{"formula": "Σ3 (110) twist grain boundary in fcc Ag", "xc": "r²SCAN", "remark": "not checked against measurements; a lower structure may exist; the work of separation may be too high; the cut leaves faces that lie above the crystal's plain ones", "separation energy [J/m^2]": 1.80}
{"formula": "α-gallium oxide", "case": "substitutional La on the Ga site", "xc": "r2SCAN with HSE06 band edges + a polaron self-interaction correction", "remark": "such peaks were too low in GaN", "PL peak position for radiative electron capture by the +1 charge state [eV]": 2.31}
{"formula": "a-Ga-Zn-O (cation ratio Ga:Zn = 5:1)", "case": "Ga atom (bonded to 4 O; to 5 O without the defect; 3.65 Å from the defect) at an O vacancy holding one H (charge +1; as H on metal; the missing O was bonded to 3 Ga; nearest metals Ga at 1.8 Å, Ga at 2.0 Å, Ga at 2.0 Å, Zn at 3.2 Å and Ga at 3.4 Å)", "xc": "r²SCAN", "remark": "such values missed their lab check; a learned potential made the glass; includes a lasting rearrangement of the glass; the sign means little, as η is near 1", "NQCC C_Q for Ga-71 [MHz]": -13.7, "quadrupolar asymmetry": 0.93}
{"formula": "amorphous Si3N4 with surface densities of 4.3 NH2 and 4.3 NH per nm²", "case": "reaction NH2* + OctPO3H2 → C8H18O3P* + NH3 (OctPO3H2 = octylphosphonic acid), supercell area 2.33 nm², p_gas = 10 Pa", "xc": "transition-state theory on HSE06-D3(BJ)//r2SCAN+rVV10", "remark": "not checked against measurements; its edge-sharing tetrahedra may be unusually reactive; one patch of a glass that a learned potential made; other bonds change too; the slab has a lower form; with estimated vibrations", "EA (Arrhenius) for volatile product desorption at 250 °C [eV]": 0.81, "base-10 logarithm of the product desorption rate constant in s⁻¹ at 250 °C": 8.5}
{"formula": "amorphous oxide with a metal composition of In:Ga:Zn = 4:1:1", "case": "O atom (bonded to 1 In and 3 Zn; 3.78 Å from the defect) at interstitial H (charge +1; as a hydroxyl; nearest metals Zn at 2.2 Å, Zn at 2.3 Å, In at 2.7 Å, In at 2.7 Å and In at 2.8 Å)", "xc": "r²SCAN", "remark": "such values missed their lab check; a learned potential made the glass; includes a lasting rearrangement of the glass", "¹⁷O quadrupole coupling constant (C_Q) [MHz]": -2.03, "quadrupolar asymmetry": 0.59}
{"formula": "SiHCl2 on the Si/Ti-terminated C54 TiSi2(131) surface (a < b < c setting)", "xc": "rev-vdW-DF2", "remark": "some starts fell apart, so it may be short-lived", "Bader charge on the adsorbate (net) [e]": -0.77, "change in work function due to adsorption of one adsorbate per 1.11 nm² [eV]": 0.28, "highest harmonic vibrational frequency of the adsorbate [cm-1]": 2085}
{"formula": "surface-bound SiH2SiH2 on silicon-terminated CoSi2(111)", "xc": "r2SCAN+rVV10//rev-vdW-DF2", "remark": "the same calculation in rev-vdW-DF2 missed its lab check; a bond is so stretched that an adsorbate may be little more than its pieces; some starts fell apart, so it may be short-lived", "formation energy relative to SiH4(g) and H2(g) [eV]": -1.84}
{"formula": "1T-HfS2", "sg": "P-3m1", "case": "interstitial Cl", "xc": "r2SCAN+rVV10", "remark": "the guest may have taken a host atom's site", "nearest-neighbour distance dNN of Cl (neighbour: Hf), charge +1 [Å]": 2.61}
{"formula": "hydroxylated monoclinic HfO2(-111) surface (2.3 terminal OH/nm², 2.3 bridging OH/nm²)", "case": "C atom (bonded to 4 F) of intact adsorbed CF4, surface coverage 0.76 nm⁻²", "xc": "HSE06 ΔSCF on r2SCAN+rVV10 geometries", "remark": "not checked against measurements; less sure, as electrons probably drifted into a level that the hole pulls down", "ΔBE(C 1s) vs. gas-phase CF4 (reference C bonded to 4 F) [eV]": -0.73}
{"formula": "RuAl", "sg": "Pm-3m", "case": "in shear on (110) along [1-10], other stresses relaxed", "xc": "r²SCAN", "shear stress (true) at 1.4% applied shear strain [GPa]": 1.29, "shear stress (true) at 3.5% applied shear strain [GPa]": 3.23, "shear stress (true) at 7% applied shear strain [GPa]": 6.53, "shear stress (true) at 10.5% applied shear strain [GPa]": 9.89, "shear stress (true) at 14% applied shear strain [GPa]": 13.2, "shear stress (true) at 17.5% applied shear strain [GPa]": 16.3}
{"formula": "reaction NH3 + SiF(NH2)2(NHSiH3) → SiH3(NH2) + SiF(NH2)3 in aqueous solution", "case": "in pure water, 1 M undissociated molecules, continuum solvation only", "xc": "ωB97M-V/SMD//B3LYP-D4", "remark": "checked against only a few measurements", "Gibbs free energy change for the reaction at 25 °C [kJ mol⁻¹]": 7.8, "ΔE_rxn (electronic) [kJ mol⁻¹]": 16.9}
{"formula": "the first intermediate in the aqueous cleavage of the Si-O bond of SiF3-OSi(OH)2F (a cluster model of SiO2) by acid hydrolysis with H3O⁺", "case": "3 further explicit waters, etchant at 1 mol/L, associative path; at this point: adduct", "xc": "B3LYP-D4/C-PCM", "silicon–oxygen separation along the bond to the leaving group [Å]": 1.635}
{"formula": "a-In-Zn-O (cation ratio In:Zn = 5:1)", "case": "In atom (bonded to 5 O and 1 H; to 5 O without the defect; 1.98 Å from the defect) at an O vacancy holding one H (charge +1; as H on metal; the missing O was bonded to 4 In; nearest metals In at 2.2 Å, In at 2.3 Å, In at 2.5 Å, In at 2.7 Å and Zn at 2.9 Å)", "xc": "LAK on r2SCAN geometries", "remark": "such values missed their lab check, which had only other elements; a learned potential made the glass; the sign means little, as η is near 1", "¹¹⁵In NMR quadrupolar coupling parameter C_Q [MHz]": 225}
{"formula": "8-formula-unit perovskite SrHfO3 cell containing 1 Sc and 1 Ta in place of Hf atoms", "case": "lowest arrangement found, stress-free, space group P-1, pseudocubic axes a ≤ b ≤ c, single domain at 0 K and fixed strain", "xc": "r2SCAN+rVV10 with PBEsol's Born charges and ε∞", "remark": "this method missed its lab check", "average static dielectric constant": 30.0, "static dielectric constant along a": 28.9, "b-axis static k value": 30.8, "static relative permittivity along the c axis": 30.3}
{"formula": "bare Si(100) p(2×2) surface with tilted dimers", "case": "Cl atom (bonded to Si of the surface) of reacted SiHCl3 (split into Cl2HSi (on Si) and Cl (on Si)), surface coverage 0.85 nm⁻²", "xc": "HSE06 ΔSCF on r2SCAN+rVV10 geometries", "remark": "its lab check passed, but had no case like this; other products may be lower", "binding energy Eb of the chlorine 2p3/2 level with respect to the vacuum level of the surface without adsorbates (calibrated to one measured line) [eV]": 204.00}
{"formula": "the aqueous cleavage of the Si-O bond of Si(OSiH3)2(CH3)-OSiH3 (a cluster model of a low-k organosilicate) by acetic acid", "case": "3 further explicit waters, etchant at 1 mol/L, direct path with no adduct", "xc": "ωB97M-V/SMD//B3LYP-D4", "remark": "this method missed its lab check", "reactant-complex free energy at 25 °C, referenced to the free reactants [kJ mol⁻¹]": 30.1, "free-energy barrier from the separated reactants for forming one Si–O bond and cleaving another Si–O bond with 4 hydrogen transfers at 25 °C [kJ mol⁻¹]": 95.0, "Gibbs free energy of the product complex relative to the separated reactants at 25 °C [kJ mol⁻¹]": 51.7}
{"formula": "NH3 on Si-H-terminated α-cristobalite SiO2(101) (4.9 Si-H per nm²)", "case": "molecularly adsorbed at 0.61 per nm²", "xc": "r2SCAN+rVV10", "Bader charge on the adsorbate (net, positive for electron loss) [e]": 0.01, "vacuum level shift upon adsorption [eV]": -0.18}
{"formula": "substitutional Si on W sites at the WSi2(110)/TaN(0001) interface (tetragonal WSi2, Ta-terminated WC-type TaN)", "case": "0.71 nm² per antisite atom, 4:9 surface unit cells, rotation angle 0.2°, misfit strains of 3.1% and 2.3% taken up by TaN", "xc": "r²SCAN", "remark": "this method missed its lab check; an idealized interface, with no sites tried inside the TaN; the host has moments that may be an artifact; the conductor would break within itself first", "change in work of separation per antisite atom from the Rice–Wang model, antisite on the WSi2 fracture surface, negative for embrittlement [eV]": -0.72, "ΔW_sep, antisite on the WSi2 fracture surface, per unit area [J/m^2]": -0.16}
{"formula": "M-phase (P21/c) Hf0.5Zr0.5O2 (111) film with 2 layers of metal ions and vacuum on both sides", "case": "hafnium planes alternating with zirconium planes, each surface having 4 oxygen atom(s) per 49 Å² cell replaced with 2 fluorine atoms apiece", "xc": "one-shot HSE06 on r2SCAN+rVV10 orbitals and geometries", "remark": "not checked against measurements; it may have no barrier to the lower form; only metastable", "γ_surf (mean of both faces, relative to the crystal and free HF and H2O at 0 K) [J/m^2]": -0.69, "relative energy (references: monoclinic P21/c bulk, free HF and free H2O, 0 K) [meV per cation]": -523.8, "substitution energy per O replaced with 2 F, relative to the clean slab, with HF as reactant and H2O as by-product (negative if exothermic) [eV]": -1.495, "ionisation energy change ΔIE from the bare film (bulk band-edge reference, two-face average) [eV]": 2.81}
{"formula": "gaseous Ta(NEt2)2", "case": "name: bis(diethylamido)tantalum", "xc": "ωB97M-V//ωB97X-D3(BJ)", "remark": "a ground state's spin is unsure; spin-contaminated", "ΔE_relax (cation, neutral geometry → rearranged cation geometry) [eV]": -0.26}
{"formula": "wz-GaN:Mg,W with 6.25% Mg and 2.08% W as percentages of all cation sites", "case": "zero stress, one Ga44Mg3WN48 special quasirandom structure (SQS), single-domain", "xc": "r²SCAN", "remark": "the same calculation in r2SCAN+rVV10 missed its lab check", "33 component of the piezoelectric strain tensor d [pm/V]": 3.0, "31 component of the piezoelectric strain tensor d [pm/V]": -1.5, "15 component of the piezoelectric strain tensor d [pm/V]": -2.9, "piezoelectric strain coefficient d33,f of a laterally clamped film, along c [pm/V]": 2.18}
{"formula": "wurtzite gallium nitride", "sg": "P6_3mc", "case": "substitutional As on the N site complexed with a vacant N site, charge 0, spin 1/2, about Cs symmetry, nucleus: Ga with 4 N at 1.92 to 1.94 Å, 6.19 Å from the atom with the most spin", "xc": "DD-PBE0 on HSE06 geometries", "⁶⁹Ga quadrupole coupling constant [MHz]": 3.61, "atomic spin population (Voronoi partitioning) [electrons]": 0.011}
{"formula": "amorphous In-Ga-Zn oxide (In:Ga:Zn = 1:1:4)", "case": "O atom (of a hydroxyl; neighbours Zn at 1.98 Å (which has 4 O), In at 2.06 Å (5 O); H at 0.985 Å; 0.99 Å from the defect) at interstitial H (charge +1; as a hydroxyl; nearest metals Zn at 2.3 Å, Ga at 2.5 Å, Zn at 2.5 Å, In at 2.6 Å and Zn at 2.9 Å)", "xc": "r²SCAN", "remark": "such values missed their lab check; a learned potential made the glass; includes a lasting rearrangement of the glass; the sign means little, as η is near 1", "¹⁷O quadrupole coupling constant (C_Q) [MHz]": -4.87, "quadrupolar asymmetry": 0.90}
{"formula": "otherwise H-covered 4H-SiC(000-1)", "case": "reaction C2H4(g) → C2H4* (addition to dangling bonds; one C atom bonds to the bare site) at a bare C atom, H on an adjacent C, 0.98 nm² surface cell", "xc": "ωB97M-V//r2SCAN+rVV10 with a CCSD(T) cluster correction", "remark": "not checked against measurements", "energy of adsorption before reaction, with negative values for bound states [eV]": -0.22, "reaction energy with the separated reactants as the zero of energy, to the product [eV]": -0.91}